First-principles data

According to DFT-r2SCAN, a Ga dangling bond back-bonded to three N atoms near the interface of SiO2 on the polar faces of GaN (0.7 Å into the GaN from interface 1, the Ga face, (0001), of GaN against SiO2, total charge 0, reaction: among the atoms of Ga-F + H2O, a step that breaks Ga-O, Ga-F and O-H and forms Ga-O, Ga-O and F-H) (remark: one path at one site in one model; an end point may not be fully relaxed; may include a change elsewhere in the stack; not checked against measurements) has an initial-state energy relative to the isolated neutral passivated site and gas-phase H2O of -1.56 eV.